Within LAK ΔSCF on r2SCAN geometries, an In atom (with a share of the trapped electrons; neighbours O at 2.10, 2.12, 2.18 and 2.34 Å; nearest metal In at 2.93 Å; 1.58 Å from the defect) at an O vacancy holding one H (charge -1; as H on metal; the missing O was bonded to 2 In, 1 Ga and 1 Zn; nearest metals In at 1.6 Å, In at 2.0 Å, Zn at 2.2 Å, Ga at 3.3 Å and Ga at 3.4 Å) in non-crystalline InGaZnO<sub>4</sub> (remark: not checked against measurements; a learned potential made the glass; metals trap two of the electrons, and in HSE06 such forms are almost never as stable as charge +1; without the cell's charged background, about 0.2 eV higher per unit of positive charge) is found to have a core-level In 3d binding-energy shift (relative to its element's mean in the defect-free film) of -0.49 eV.